Computed values

GaBi in Pm-3m, #221 by DFT (LDA) => a-axis length 3.623 Å, theoretical density 9.730 g cm⁻³, average nearest-neighbor distance ⟨d_NN⟩ 3.138 Å, minimum nearest-neighbour distance for Bi 3.138 Å
rutile GeO2 in P42/mnm, at 6 GPa by PBE+SOC => average electron effective mass 0.25 m0
Fe2CoNi in P2/m, #10 by DFT (PBEsol) (remark: doubtful) => density of electronic states g(E) within roughly 0.2 eV on either side of the Fermi level 1.025 states/eV per atom, spin polarisation of the electronic states near the Fermi level -33.65 %
BiSbSeTe2, 2D sheet by DFT (r2SCAN) (remark: doubtful) => E_vac − E_CBM 4.41 eV